SrPt3Si2 (space group P63/mmc), neutral interstitial O atom (O_i), 36-atom cell, from the pure elements
functional: HSE06
remark: doubtful: it includes the strain energy of another functional's geometry
defect formation energy: -3.00 eV

Cu8In3Sn (space group Cm), neutral Cu vacancy (site 4 of 4), 36-atom cell
functional: r2SCAN
density of states within about 0.4 eV of the Fermi level: 0.236 states/eV per atom